Calculated properties

1. Zn6PdSc2 (C2/m): SevenNet-0 (machine-learned potential) (remark: doubtful: it relaxed to a cell whose proportions differ from the given one's by over 8%; without LO-TO splitting) highest zone-center phonon 226 cm-1
2. NbYN2 (P6_3/mmc), Zr on the Nb site, 1 out of 8: r²SCAN+SOC (remark: doubtful: it includes the strain energy of another functional's geometry) substitution energy -0.8 eV
3. Ga4BaO7 (Pmn2_1), Zn on the Ga site (site 2 of 2), 1 out of 16: mBEEF net spin moment of the cell 1.001 μB, largest spin moment on one atom 0.313 μB
4. Po2Bi2S (R-3m), nanosheet, 2-layer: HSEsol calculated band gap 0.7 eV
5. Ti2ScLiO6 (Pmc2_1), Pb on the Li site, 1 out of 4: r²SCAN+rVV10 net spin moment of the cell 1 μB, largest spin moment on one atom 0.131 μB
6. (001)-oriented monazite-type strontium selenate surface, film thickness 6.9 Å: r²SCAN calculated smallest direct gap 4.619 eV
7. CoNi5 (P2/m): GGA-PBEsol density of states within about 0.4 eV of the Fermi level 1.368 states/eV per atom, spin polarisation near the Fermi level -68.67 %, largest spin moment on one atom 1.705 μB
8. (110)-oriented SnNb8 surface (I4/mmm), film thickness 13.9 Å: MS-B86bl (remark: doubtful: it includes the strain energy of another functional's geometry) surface energy 2.6 J/m2
9. (100)-oriented Zn2Rh2Mg surface (P4/mbm), film thickness 3.4 Å: r²SCAN+SOC surface energy 1.4 J/m2
10. L12 Ir3V, W on the Ir site, 1 out of 24: GGA-PBEsol density of states within about 0.4 eV of the Fermi level 0.685 states/eV per atom
11. chalcopyrite ZGP, Cu on the Zn site, 1 out of 10: GGA-PBEsol substitution energy 0.7 eV
12. (110)-oriented GaMn2Cr surface (P4/mmm), film thickness 8.0 Å: PBEsol+DMFT largest lasting moment of a d shell in the paramagnet 4.615 μB, largest instantaneous moment of a d shell 4.663 μB